First-principles data

IrAl (space group Pm-3m), Cl trapped at a vacancy of Al, Cl next to 8 Ir and 6 Al by r2SCAN+rVV10 on rescaled r2SCAN geometries (remark: not checked against measurements; the real crystal is probably full of vacancies, unlike this ideal one; the small cell strains the interstitial, raising its energy) -> binding energy of interstitial chlorine to the vacancy excluding ZPE (positive for attraction) 4.15 eV, trapping energy of interstitial chlorine at the vacancy (positive if trapping is favourable, including r2SCAN zero-point energy) 4.19 eV
copper dialuminide (space group I4/mcm, no. 140), V_Cu–Cl complex, Cl adjacent to 4 Al and 2 Cu, one Al_Cu antisite formed by Al vacating its own site by PBEsol on rescaled r2SCAN geometries (remark: not checked against measurements) -> binding energy of interstitial chlorine to the vacancy excluding ZPE (positive for attraction) 0.63 eV, trapping energy of interstitial chlorine at the vacancy (positive if trapping is favourable, including r2SCAN zero-point energy) 0.64 eV
ruthenium monosilicide (space group Pm3̄m, no. 221), V_Si–Cl complex, chlorine with 8 Ru and 6 Si in its coordination shell by r2SCAN+rVV10 on rescaled r2SCAN geometries (remark: not checked against measurements; the small cell strains the interstitial, raising its energy) -> binding energy of interstitial chlorine to the vacancy excluding ZPE (positive for attraction) 5.15 eV, trapping energy of interstitial chlorine at the vacancy (positive if trapping is favourable, including r2SCAN zero-point energy) 5.17 eV
gold dialuminide (space group Fm3̄m, no. 225), V_Au–Cl complex, Cl in 8-fold Al coordination by RPBE on rescaled r2SCAN geometries (remark: not checked against measurements; it has a very soft mode at the vacancy, so its vibrations are rough) -> trapping energy of interstitial chlorine at the vacancy (positive if trapping is favourable, including r2SCAN zero-point energy) 2.34 eV
ruthenium monoaluminide (space group Pm3̄m, no. 221), V_Ru–Cl complex, chlorine with 8 Al and 3 Ru in its coordination shell by RPBE on rescaled r2SCAN geometries (remark: not checked against measurements) -> binding energy of interstitial chlorine to the vacancy excluding ZPE (positive for attraction) 3.45 eV, trapping energy of interstitial chlorine at the vacancy (positive if trapping is favourable, including r2SCAN zero-point energy) 3.50 eV
platinum dialuminide (space group Fm3̄m, no. 225), V_Pt–Cl complex, Cl in 8-fold Al coordination by r2SCAN+rVV10 on rescaled r2SCAN geometries (remark: not checked against measurements; a lower, broken-up form of the interstitial isn't counted) -> binding energy of interstitial chlorine to the vacancy excluding ZPE (positive for attraction) 4.09 eV, trapping energy of interstitial chlorine at the vacancy (positive if trapping is favourable, including r2SCAN zero-point energy) 4.10 eV